DFT results

## monoclinic TaGaOCl4 in C2, No. 5, two-dimensional crystal, 1L nanosheet
r²SCAN+rVV10 results
calculated smallest direct gap: 2.621 eV

## trigonal Ge2Si in P-3m1, No. 164
GFN1-xTB (tight binding) results
calculated widest gap near the Fermi level: 0.234 eV
calculated gap between filled and empty levels: 0.234 eV

## tetragonal LaTa2Ir2 in I4/mmm, No. 139, Mn_{Ir} center, substitution level 1/10
DFT (r2SCAN) results
density of states within about 0.4 eV of the Fermi level: 0.601 states/eV per atom

## monoclinic Sr2Ru3O8 in C2/m, No. 12, (1 1 0) surface, 10.8 Å thick layer
hybrid DFT (HSE06) results
calculated band gap: 1.69 eV